Q: What does HISS give for Ca2Cu3O5 [Cmmm]?
A: The computed bandgap energy is 0.00 eV.

Task: estimate the TASK result for the (0001) surface of NbMo6 [R-3m] (6.4 Å film).
Answer: vacuum work function 3.34 eV

Task: estimate the optB88-vdW result for an Ir-on-Ni substitution in barium nickelate (BaNiO3) [P6_3mc] (1 in 6).
Answer: computed width of the largest electronic gap close to E_F 0.304 eV and computed energy of the lowest unoccupied state relative to the highest occupied state 0.188 eV

Task: estimate the r2SCAN+rVV10 result for MnCrF5 [C2/c].
Answer: maximum local spin moment 4.326 μ_B

Task: estimate the hybrid DFT (HSE06) result for the (110) surface of Sr2OsH6 [Fm-3m] (5.3 Å film).
Answer: surface energy per unit area 0.69 J m⁻²

Task: estimate the DFT (r2SCAN) result for Rb2Li2ZnCdSe4 [C222].
Answer: B_0 27 GPa

Task: estimate the DFT (PBEsol) result for a neutral Al monovacancy (8-fold site) in Hf4Ta2Al3C3 [C2/c] (24-atom cell, from the pure elements).
Answer: defect formation enthalpy ΔH_f 3.14 eV

Task: estimate the HSEsol result for the (100) surface of SrGeV2O8 [C2/m] (8.4 Å film).
Answer: computed E_g^dir 2.593 eV

Q: What does hybrid DFT (HSE06) give for a neutral C monovacancy (next to 3 Ta and 3 Ti) in Ta3Ti2C5 [R-3m] (40-atom cell, from the pure elements) (remark: doubtful: it includes the strain energy of another functional's geometry)?
A: The defect formation enthalpy ΔH_f is 0.87 eV.

Q: What does hybrid DFT (HSE06) give for a neutral Mn monovacancy in Cs2MnSe2 [Ibam] (30-atom cell, from the pure elements) (remark: not the ground state; doubtful: it includes the strain energy of another functional's geometry)?
A: The defect formation enthalpy ΔH_f is 3.84 eV.

Q: What does HSE12s give for the (110) surface of Cs2LiFeCl6 [Fm-3m] (10.6 Å film) (remark: not the ground state)?
A: The computed bandgap energy is 2.78 eV.

Task: estimate the DFT (PBEsol) result for Na at a substitutional site in hcp cobalt (1 in 36).
Answer: a 2.469 Å, c-axis lattice parameter 3.998 Å, ⟨d⟩ from the doped site to its 12 NNs 2.536 Å and volumetric strain based on volume per atom 1.611 %

Q: What does DFT (PBEsol) give for Mn4SiGe3 [R3]?
A: The magnetization M is 0.51 Bohr magnetons per atom.

Q: What does SOGGA give for the (010) surface of Cd2Hg3S3Se2 [Imm2] (6.3 Å film)?
A: The conduction band minimum below the vacuum level is 4.46 eV.

Task: estimate the DFT (PBEsol) result for a Cl-on-Se substitution (site 2 of 2) in Sn6Sb2TeSe3 [P-1] (1 in 9).
Answer: D(E) averaged from about 0.4 eV below to about 0.4 eV above E_F 0.448 states/eV per atom

Task: estimate the hybrid DFT (HSE06) result for a Pb-on-Na substitution in RbNa2AuO2 [Pnnm] (1 in 16).
Answer: computed width of the largest electronic gap close to E_F 1.776 eV, computed energy of the lowest unoccupied state relative to the highest occupied state 1.025 eV, net μ_spin per cell 1 μ_B and maximum local spin moment 0.215 μ_B

Task: estimate the DFT (LDA) result for the (010) surface of brookite TiO2 [Pbca] (13.8 Å film).
Answer: ionization energy 8.05 eV
In experiments on TiO2 (phase not stated), the ionisation energy is 7.3 eV.

Task: estimate the DFT (r2SCAN) result for Y3Zn9Al2 [C2/m].
Answer: a 13.29 Å, unit cell dimension b 9.319 Å and c-axis lattice parameter 4.222 Å

Task: estimate the r2SCAN+SOC result for a Cd-on-Au substitution in KAuC2 [P4/mmm] (1 in 8) (remark: doubtful).
Answer: substitution energy 1.40 eV

Task: estimate the r2SCAN+rVV10 result for an Au-on-Ge substitution in germanium diiodide (GeI2) [P6_3mc] (1 in 8).
Answer: net μ_spin per cell 1 μ_B and maximum local spin moment 0.282 μ_B

Task: estimate the DFT (r2SCAN) result for the (110) surface of RuFeIrSi [F-43m] (8.3 Å film).
Answer: vacuum work function 4.91 eV

Task: estimate the DFT (r2SCAN) result for HfZr2N [C2/m].
Answer: a 5.504 Å, unit cell dimension b 9.877 Å, c-axis lattice parameter 3.352 Å, ρ_calc 8.611 g cm⁻³, average nearest-neighbor distance 2.228 Å and average distance between Hf and its 2 nearest neighbours 2.184 Å

Task: estimate the hybrid DFT (HSE06) result for Cd5SSe2Te2 [Cm].
Answer: computed bandgap energy 1.31 eV

Q: What does DFT (PBEsol) give for Ir3Fe3Ni [Cmcm] (remark: not the ground state)?
A: The magnetization M is 0.94 Bohr magnetons per atom.

Q: What does HISS give for the (100) surface of Ni3Ge [I4/mmm] (9.0 Å film)?
A: The D(E) averaged from about 0.2 eV below to about 0.2 eV above E_F is 0.358 states/eV per atom.

Q: What does DFT (PBEsol) give for the (11-20) surface of Ag4Al3 [R-3m] (4.3 Å film)?
A: The D(E) averaged from about 0.2 eV below to about 0.2 eV above E_F is 0.413 states/eV per atom.

Q: What does DFT (r2SCAN) give for the (100) surface of InAl5As6 [C2] (6.1 Å film)?
A: The surface energy per unit area is 0.88 J m⁻².

Q: What does DFT (PBEsol) give for an Ag-on-Ni substitution (site 1 of 2) in La438 (La4Ni3O8) [I4/mmm] (1 in 6) (remark: doubtful: the cells may be in different spin or electronic states, so their differences needn't come from the stated change)?
A: The maximum local spin moment is 0.405 μ_B.

Task: estimate the PET-OMat-S (machine-learned potential) result for HfZr2AlC [Cmc2_1].
Answer: atomic volume 17.9 Å³/atom

Q: What does AM05 give for the (010) surface of LuHOSe [P2_1/m] (3.9 Å film)?
A: The ionization energy is 4.66 eV.

Task: estimate the r2SCAN+D3(BJ) result for InAlSe3 [Cmc21].
Answer: B_0 35 GPa

Task: estimate the r2SCAN+SOC result for Ba2IrPtGe [P4/nmm].
Answer: D(E) averaged from about 0.4 eV below to about 0.4 eV above E_F 0.388 states/eV per atom